Simulation summary

Q: What does DFT (LDA) give for Mn3Co4Si (space group #139)?
A: The net moment is 1.59 μB/atom.

Task: estimate the vdW-DF2 result for Hf6FeGa2 (space group #189) (P = 8 GPa).
Answer: density of states within about 0.2 eV of the Fermi level 1.011 states/eV per atom

Task: estimate the MACE-MPA-0 (machine-learned potential) result for NiCu4In3 (space group P3m1) (remark: doubtful: it relaxed to a cell whose proportions differ from the given one's by over 8%).
Answer: volume 17.2 Å³/atom

Task: estimate the DFT (PBEsol) result for NbRu2Al3 (space group #123).
Answer: bulk modulus 189 GPa

Q: What does OFR2 give for Nb5Mo3 (space group #123) (P = 20 GPa) (remark: doubtful: the k-mesh, or the interpolation on it, may be too coarse)?
A: The density of states within about 0.2 eV of the Fermi level is 0.684 states/eV per atom.

Task: estimate the hybrid DFT (HSE06) result for stannite-type Cu2ZnSiTe4 (uniaxial strain ∥ [110]: +3%).
Answer: theoretical smallest direct gap 0.991 eV
Measurements on unstrained Cu2ZnSiTe4 (stannite, I-42m) find a band gap of 1.47 eV (300 K, direct).

Task: estimate the DFT (PBEsol) result for NiAgCu5 (space group #160) (biaxially strained by +1% in the (0001) plane).
Answer: volume 12.2 Å³/atom

Q: What does r2SCAN+rVV10 give for NiGeSe2 (space group #129)?
A: The energy of formation is 0.03 eV/atom.

Q: What does AM05 give for RuPt4Ni3 (space group #139)?
A: The density of states within about 0.2 eV of the Fermi level is 1.671 states/eV per atom, the spin polarisation near the Fermi level is -34.08 % and the largest spin moment on one atom is 0.579 μB.

Q: What does DFT (r2SCAN) give for Nb5Mn4Ru (space group #123) (biaxially strained by +3% in the (001) plane)?
A: The volume is 15.1 Å³/atom.

Q: What does DFT (r2SCAN) give for InGaPAs (space group #8) (uniaxial strain ∥ [001]: +2%)?
A: The energy relative to the unstrained cell is 3.020 meV/atom and the uniaxial stress, positive in tension is 2.011 GPa.

Q: What does rigid-ion Morse (force field) give for MgAl2SnO6 (space group #146)?
A: The lowest optical phonon at the zone centre (negative if imaginary) is 217.2 cm⁻¹.

Q: What does DFT (r2SCAN) give for KNaZn3O4 (space group #8) (biaxially strained by +0.75% in the (001) plane)?
A: The mean electron mass is 0.29 m_e.

Task: estimate the OFR2 result for AgAu6In2 (space group #12).
Answer: theoretical band gap 0.00 eV

Q: What does hybrid DFT (HSE06) give for RuCo4Ni5 (space group #156)?
A: The net moment is 1.25 μB/atom.

Q: What does DFT (r2SCAN) give for IrIn2BiO8 (space group Cmmm)?
A: The volume is 12.8 Å³/atom.

Q: What does HSE06+D3(BJ) give for W2Mo2S5Te3 (space group P3m1)?
A: The theoretical smallest direct gap is 0.951 eV.

Q: What does SevenNet-l3i5+D3(BJ) (machine-learned potential) give for Zn4PbGeO8 (space group #12)?
A: The lowest optical phonon at the zone centre (negative if imaginary) is 52.68 cm⁻¹.

Task: estimate the r2SCAN+D3(BJ) result for Sb8Se5STe6 (space group #8).
Answer: shortest distance from Se to its first shell of neighbours 2.771 Å and longest distance from Se to its first shell of neighbours 2.879 Å

Q: What does DFT (PBEsol) give for HfSiC2 (space group #160) (uniaxial strain ∥ [0001]: +0.75%)?
A: The median energy of the optical transitions is 3.980 eV, the energy relative to the unstrained cell is 0.742 meV/atom and the uniaxial stress, positive in tension is 2.497 GPa.

Task: estimate the SG4 result for YBO2Se (space group #36).
Answer: elastic Debye temperature 281.2 K

Q: What does DFT (PBEsol) give for CoNi7 (space group Fm-3m) (-1.5% biaxial strain in the (001) plane, other dimensions held)?
A: The reflectance at 589 nm is 68.89 %, the refractive index at 589 nm is 2.438, the extinction coefficient at 589 nm is 4.418, the refractive index at 193 nm is 1.224 and the extinction coefficient at 193 nm is 2.232.

Task: estimate the hybrid DFT (HSE06) result for PdSiSe3 (space group C2/m) (+1% uniaxial strain along [100]).
Answer: theoretical smallest direct gap 2.120 eV

Q: What does PET-OMat-S (machine-learned potential) give for Ti2MoSe2Te4 (space group P3m1) (remark: doubtful: it includes the strain energy of another functional's geometry)?
A: The energy of formation is -0.55 eV/atom.

Q: What does hybrid DFT (HSE06) give for Cd2Zn4STe2Se3 (space group #8) (biaxially strained by -2% in the (001) plane)?
A: The volume is 25.7 Å³/atom.

Q: What does mBJ give for 8H-SiC (space group #186)?
A: The theoretical band gap is 2.73 eV.
Experiment gives SiC (P63mc) a band gap of 2.86 eV (8H, indirect, exciton gap).

Q: What does HSE12s give for Ti2Ru7 (space group #69) (uniaxial strain ∥ [001]: +1.5%)?
A: The volume is 14.3 Å³/atom.

Q: What does HSE06+D3 give for beta-TeO2 (space group Pbca)?
A: The longest distance from Te to its first shell of neighbours is 2.123 Å.

Task: estimate the DFT (r2SCAN) result for Cd3Sn2Se2Te3 (space group C2/m) (+0.75% biaxial strain in the (001) plane).
Answer: lattice constant a 14.29 Å, lattice constant b 4.359 Å, lattice constant c 10.51 Å, density 6.583 g/cm³, mean distance to the nearest neighbour 2.875 Å and shortest distance from Cd to its first shell of neighbours 2.831 Å

Q: What does HISS give for Al5PtNi2 (space group #139)?
A: The elastic constant C33 is 186.9 GPa, the elastic constant C44 is 84.48 GPa, the Poisson's ratio (Hill average) is 0.323, the longitudinal speed of sound in a polycrystal is 5.944 km/s, the transverse speed of sound in a polycrystal is 3.038 km/s and the elastic Debye temperature is 429.6 K.

Task: estimate the r2SCAN+rVV10 result for Ru4Ni5 (space group I4/mmm).
Answer: energy of formation 0.17 eV/atom

Q: What does r2SCAN+rVV10 give for SrAl2As2 (space group #166)?
A: The hole mass (harmonic mean over directions) is 0.172 m_e.